First-principles data

compound & space group & functional & spin polarisation in the vicinity of the Fermi level [%] \\
\hline
MoSn$_3$Te$_8$ & No. 156 & rev-vdW-DF2 & 9.79 \\